DFT results

crystal  space group  system  method  energy of formation [eV per atom]  measured
K$_2$TiBr$_6$ (potassium titanium bromide)  P2$_1$/c  -  r²SCAN+rVV10  -1.67  K2TiBr6 (phase not stated): formation enthalpy -1493 kJ/mol
Re3Pt  P63/mmc  -  r²SCAN  -0.27  -
Na$_2$WTcO$_6$ (sodium tungsten technetium oxide)  P2$_1$/c  -  r²SCAN  -2.12  -
Pr-Y-Fe compound PrYFe$_4$  F-43m  -  r²SCAN  0.13  -
V$_7$S$_8$ (vanadium sulfide)  P-3m1  -  PBE  -0.93  -
LiBeB$_3$N$_4$  Cm  -  r²SCANh  -1.23  -
Be5B2C2  P3m1  -  r²SCAN+rVV10  -0.14  -
La$_2$S$_3$ (lanthanum sulfide)  Pnma  spin polarisation off  PBE  -2.21  La2S3 (orthorhombic, Pnma): formation enthalpy -1287 kJ/mol